Simulation summary

| Formula | Symmetry | System | Theory | one-dimensional root-mean-square displacement of barium at 298 K from dispersion-corrected r2SCAN [angstrom] |
|---|---|---|---|---|
| potassium sodium barium antimonide K2Na2BaSb2 | R-3m | element: Ba | r²SCAN+rVV10, harmonic | 0.180 |